a-InGaZnO4 obtained at a quenching rate of 3 K ps⁻¹, In atom (bonded to 4 O at 2.06 to 2.13 Å), pristine, quenched model 1 | LAK on r2SCAN geometries (remark: such values missed their lab check, which had only other elements; a learned potential made the glass; the sign means little, as η is near 1) | quadrupole coupling C_Q of ¹¹⁵In -188 MHz